Calculated properties

amorphous HfO<sub>2</sub> with 6.7 OH/nm², reaction O-H* + InCp → O-In* + CpH (InCp = (cyclopentadienyl)indium) at a full inhibitor layer of (dimethylamino)trimethylsilane (bound by SiMe3(NMe2) + H* → SiC3H9* + C2H7N; 2.5 per nm²), less one molecule per cell,, slab cell with a surface area of 1.19 nm² / r2SCAN+rVV10 (remark: one patch of a glass that a learned potential made) / Bader charge of the reacting O atom at the transition state: -1.32 e / Bader charge of the reacting H atom at the transition state: 0.43 e / Bader charge of the reacting In atom at the transition state: 0.75 e / Bader charge of the reacting C atom at the transition state: -0.21 e
pristine W(110), reaction [C6H6N]* + Ta(NMe2)5 → NMe2* + [C6H6N]Ta(NMe2)4* (Ta(NMe2)5 = pentakis(dimethylamido)tantalum) at a full inhibitor layer of aniline (bound by aniline → C6H6N* + ½ H2; 2.7 per nm²), less one molecule per cell,, slab cell with a surface area of 1.48 nm² / r2SCAN+rVV10 (remark: not checked against measurements) / ΔE<sub>r</sub> for forming the adsorbed products from the non-interacting reactants: -0.86 eV
pristine Ru(0001), tricarbonyl(trimethylenemethane)ruthenium adsorbed on a full inhibitor layer of imidazole (bound by imidazole → C3H3N2* + ½ H2; 4.4 per nm²), less one molecule per cell,, lateral cell area 1.57 nm², under 10 Pa of gas / transition-state theory on optB88-vdW//r2SCAN+rVV10 (remark: not checked against measurements; with estimated vibrations) / log₁₀ of the equilibrium fractional surface coverage of the undissociated molecule at 250 °C, reactions excluded: -6.0
amorphous SiO<sub>2</sub> with 4.1 OH/nm², reaction [C7H5O2]* + MoCl5 → Cl* + [C7H5O2]MoCl4 at a full inhibitor layer of benzoic acid (bound by PhCOOH + OH* → C7H5O2* + H2O; 3.4 per nm²), slab cell with a surface area of 1.45 nm² / optB88-vdW//r2SCAN+rVV10 (remark: not checked against measurements; one patch of a glass that a learned potential made; the slab has a lower form) / TS energy relative to separated reactants: 1.23 eV / activation energy E<sub>a</sub> referenced to the adsorbed state: 2.11 eV / ΔE<sub>r</sub> for forming the adsorbed products from the non-interacting reactants: -1.19 eV / reaction energy between isolated reactants and isolated products: 0.04 eV
bare TiN(100) surface, reaction [C5H7O2]* + RuCpEt(CO)2 → Et* + [C5H7O2]Ru(C5H5)(CO)2* (RuCpEt(CO)2 = dicarbonyl(cyclopentadienyl)(ethyl)ruthenium) at a full inhibitor layer of acetylacetone (enol) (bound by Hacac → C5H7O2* + ½ H2; 3.4 per nm²), lateral cell area 1.78 nm², under 10 Pa of gas / transition-state theory on rev-vdW-DF2//r2SCAN+rVV10 (remark: not checked against measurements; from a constrained structure, not a true saddle; its electronic state is in doubt; the final products' energy is unknown; with estimated vibrations) / log10(net TOF / s⁻¹) at 150 °C, without competing reactions: -56.0 / log10(net TOF / s⁻¹) at 250 °C, without competing reactions: -45.7 / log10(net TOF / s⁻¹) at 350 °C, without competing reactions: -38.6
pristine Cu(111), reaction Hf(OiPr)4 → C12H27HfO4* + H* (by C-H scission; Hf(OiPr)4 = tetraisopropoxohafnium) at a full inhibitor layer of aniline (bound by aniline → C6H6N* + ½ H2; 5.4 per nm²), lateral cell area 1.48 nm², under 10 Pa of gas / transition-state theory on optB88-vdW//r2SCAN+rVV10 (remark: not checked against measurements; a higher saddle may lie on the way; a surface atom is drawn up, over an unknown barrier; an unconfirmed saddle; assumes that the H is carried off; the inhibitors move aside, over an unknown barrier; with estimated vibrations) / log10(net TOF / s⁻¹) at 150 °C, without competing reactions: -17.7 / log10(net TOF / s⁻¹) at 250 °C, without competing reactions: -15.0 / log10(net TOF / s⁻¹) at 350 °C, without competing reactions: -13.1